r²SCAN predicts that Sr3In9Al2 (Immm) has a colour CIELAB (L*) of 86, a colour CIELAB (a*) of -1, a colour CIELAB (b*) of -1 and a colour CIELAB (C*) of 2.
HSE06 gives Dy3CuSnS7 (P6_3) (remark: 4f levels left out) a calculated least direct gap of 2.53 eV, a calculated band gap with spin-orbit coupling of 2.51 eV and a calculated least direct gap with spin-orbit coupling of 2.51 eV.
r²SCAN+rVV10 gives La4PtAsTe2 (P2/m) an interband ε2 (3 eV) of 7.6 and an interband ε2 (5 eV) of 8.6.
r²SCAN gives Co3Ni (I4/mmm) an elastic constant (C11) of 278 GPa, an elastic constant (C12) of 185 GPa, an elastic constant (C13) of 181 GPa, an elastic constant (C33) of 303 GPa, an elastic constant (C44) of 160 GPa and an elastic constant (C66) of 164 GPa.
r²SCAN predicts that Ag2Au9Sn (P4/mmm) has an interband ε2 (0.5 eV) of 118, an interband ε2 (0.75 eV) of 46, an interband ε2 (1 eV) of 23, an interband ε2 (1.25 eV) of 13, an interband ε2 (1.5 eV) of 10 and an interband ε2 (2 eV) of 8.0.
r²SCAN+U gives AgCuFeO4 (C2/m) an electron density of states mass of 7.7 m_e, an effective density of conduction states at 300 K of 5.3e+20 per cm³, a distance to the next conduction band of its spin of 0.00 eV, a hole mass of 1.2 m_e, a hole density of states mass of 1.6 m_e and an effective density of valence states at 300 K of 4.9e+19 per cm³.
r²SCAN+rVV10 gives GaSiTe3 (P-31m) an electrons per atom (filled shells, Ga 4s) of 1.2, a band centre from the valence band top (filled shells, Ga 4s) of -6.36 eV, an electrons per atom (filled shells, Ga 4p) of 1.9, an electrons per atom (filled shells, Si 3p) of 2.6, an electrons per atom (filled shells, Te 5s) of 1.8 and a band centre from the valence band top (filled shells, Te 5s) of -10.78 eV.
r²SCAN predicts that RbNaNiAs2 (Cmcm) has a mean Bader charge (Rb) of 0.74 e, a mean Bader charge (Na) of 0.83 e, a mean Bader charge (Ni) of -0.06 e and a mean Bader charge (As) of -0.76 e.
r²SCAN+rVV10 shifted to the HSE06 gap gives ZrTe2S6 (C2/m) a calculated onset above band gap of 0.11 eV, an onset of direct absorption at 10 per μm of 1.96 eV, a direct absorption at 589 nm of 23 per μm and an efficiency of an ideal solar cell 0.5 μm thick by direct absorption of 28.6 %.
r²SCAN predicts that Pb2ZrTiO6 (PZT 50/50) (P4mm) has a distance to the next valence band of 0.00 eV.
r²SCAN predicts that FePd6Au (P4/mmm) has a volume of 15 Å³/atom.
r²SCAN gives Ta2FeNi (Amm2) a states at the Fermi level of 0.33 per eV per atom.